Simulation summary

formula  symmetry  system  functional  remark  result
La2MgSn8  Cmmm, No. 65  Sb replacing Sn (site 2 of 3), site fraction 1/24  HSE06  -  density of states within about 0.4 eV of the Fermi level 0.453 states/eV per atom
Ca2InIr2Sn3(010) surface  Cm, No. 8  slab thickness = 10.8 Å  HSE12s  -  work function 4.07 eV
GeHfRu2(110) surface  Fm-3m, No. 225  slab thickness = 8.8 Å  r2SCAN  -  density of states within about 0.2 eV of the Fermi level 0.455 states/eV per atom
Ga2LaPdRh  I-4m2, No. 119  Au replacing Pd, site fraction 1/5  HSEsol  -  density of states within about 0.4 eV of the Fermi level 0.450 states/eV per atom
BaIrNiAs2  I-4m2  (100) surface, 10.0 Å film  rev-vdW-DF2  doubtful: it includes the strain energy of another functional's geometry  surface energy 0.90 J/m²
Al2RhTa(110) surface  P4/mmm, No. 123  slab thickness = 8.3 Å  r2SCAN  -  calculated band gap 0.00 eV
Ag2CdGeSTe3  Ama2, No. 40  -  r2SCAN  -  volume 29.8 Å³ per atom
Fe5Ni  -  (010) film, about 15 Å thick ({110} on the underlying cubic axes)  r2SCAN  not the ground state; doubtful: the result may owe much to the strain of another method's geometry  work function 3.82 eV